Compound; Symmetry; Functional; Density of states within about 0.4 eV of the Fermi level [states/eV per atom]
NbRh; Pmma; MN15-L; 0.876